Compound	Case	Method	Remark	q_IAO(Zn) in the ground state [e]
non-crystalline HfO2 layer over a non-crystalline InGaZnO4 underlayer	Zn atom (bonded to 4 O at 1.92 to 2.07 Å; 3.6 Å from the defect's centre; 1.2 Å into the amorphous HfO2 from the interface) at an O vacancy (charge +2; 2.4 Å into the amorphous InGaZnO4 from the interface) in a stack	HSE06	one small model of the interface; includes a wider rearrangement of the stack; atoms move off their sites	1.53